Computed values

Mg2CdHgTe4 (I-4, #82) (+1.5% equibiaxial strain in (001)) was studied in r2SCAN, where its hole effective mass (harmonic mean over directions) equals 0.328 m0, its strain energy per atom equals 1.743 meV per atom and its average in-plane stress (σxx + σyy)/2 (tensile > 0) equals 0.549 GPa.
Within r2SCAN, K2Zr2O5 (C2/m, #12) (remark: doubtful) is found to have a hole effective mass (harmonic mean over directions) of 2.634 m0.
BaPdSe2O6 (C2/c, #15) was studied in r2SCAN, where its hole effective mass (harmonic mean over directions) equals 1.926 m0.
Cd2GeSe4 (I-42m, #121) was studied in vdW-DF-cx, where its hole effective mass (harmonic mean over directions) equals 0.750 m0.
Within SCAN, K2Li2HfS4 (C2/m, #12) (remark: doubtful) is found to have a hole effective mass (harmonic mean over directions) of 0.768 m0.
Within MS-PBEl, Ba2Ca2As2O (I4/mmm, #139) is found to have a hole effective mass (harmonic mean over directions) of 0.298 m0.
Within r2SCAN, K2CdSnI6 (R3) is found to have a hole effective mass (harmonic mean over directions) of 0.752 m0, an isotropic shear modulus μ (Hill approximation) of 5.06 GPa, a VRH-averaged elastic modulus E of 13.93 GPa, an elastic stiffness c11 of 28.62 GPa and an elastic stiffness c12 of 17.90 GPa.
silver tetrathioarsenate (Ag3AsS4) (Pmn21, #31) (+1% equibiaxial strain in (100)) was studied in PBEsol (remark: doubtful: the gap is so narrow that the bands may be inverted), where its hole effective mass (harmonic mean over directions) equals 0.332 m0.
Within PBEsol, K2GeBr6 (I4/m, #87) (remark: doubtful) is found to have a hole effective mass (harmonic mean over directions) of 1.308 m0.
Within PBEsol, AgGaTe2 (I-42d) (remark: doubtful: the gap is so narrow that the bands may be inverted) is found to have a hole effective mass (harmonic mean over directions) of 0.078 m0.
Within MS1, SrCa5Te6 (C2/m, #12) is found to have a hole effective mass (harmonic mean over directions) of 0.368 m0.
Sr2BiSbO4BrCl (Pm, #6) (under an applied pressure of 2 GPa) was studied in WC, where its hole effective mass (harmonic mean over directions) equals 1.387 m0.
Within BEEF-vdW, BaAu2SiS3Se (C2) (C2 order with 50% unlike pairs) is found to have a hole effective mass (harmonic mean over directions) of 0.554 m0.
Within optB88-vdW, Cs6H4ClF (C2/m, #12) (remark: doubtful) is found to have a hole effective mass (harmonic mean over directions) of 1.676 m0.
K2SeF2Cl4 (I4/mmm, #139) was studied in PBEsol (remark: doubtful), where its hole effective mass (harmonic mean over directions) equals 1.572 m0.
C20H16Br2 (P-1) (+1.6% biaxial strain in the (001) plane) was studied in vdW-DF3-opt2, where its hole effective mass (harmonic mean over directions) equals 5.142 m0.
Within r2SCAN, BAl6P2As5 (Imm2, #44) (-0.5% equibiaxial strain in (001)) is found to have a hole effective mass (harmonic mean over directions) of 0.317 m0, a strain energy per atom of 0.446 meV per atom and an average in-plane stress (σxx + σyy)/2 (tensile > 0) of -0.695 GPa.
Within r2SCAN, barium aluminum niobate (Ba2AlNbO6) (Fm-3m, #225) is found to have a hole effective mass (harmonic mean over directions) of 1.177 m0.
C4H10 (P21/c) (at 1 GPa) was studied in mTASK (remark: doubtful), where its hole effective mass (harmonic mean over directions) equals 2.860 m0.
Within PBEsol, CdGePSb (I212121, #24) (in the unit cell of CdGePAs) (remark: doubtful: the gap is so narrow that the bands may be inverted) is found to have a hole effective mass (harmonic mean over directions) of 0.084 m0.
Ba2SnTe3 (C2/c, #15) (-0.75% equibiaxial strain in (001)) was studied in PBEsol (remark: doubtful: two programs disagree under PBEsol), where its hole effective mass (harmonic mean over directions) equals 0.934 m0.
LiCuBi2O2S2 (P-4m2, #115) was studied in PBEsol+D3(BJ), where its hole effective mass (harmonic mean over directions) equals 0.923 m0.
Within LDA, BaSbAsO6 (P312, #149) (remark: doubtful) is found to have a hole effective mass (harmonic mean over directions) of 2.809 m0.
Within PBEsol, Cs2CdSnTeSe3 (Cm) (on the lattice of Cs2ZnSnTeSe3) is found to have a hole effective mass (harmonic mean over directions) of 0.522 m0.